Computed values

| crystal | system | functional | remark | reactive adsorption energy E_ads vs. gas-phase adsorbate (more negative = stronger binding) [eV] |
|---|---|---|---|---|
| F₂ + bare TiN(111) (Ti-terminated) system | coverage 1.08 per nm², reacted: split into 2 × F (on Ti), 1 F-F bond opened | vdW-DF2 | the same calculation in r2SCAN+rVV10 missed its lab check; the program warned about an electronic state | -11.15 |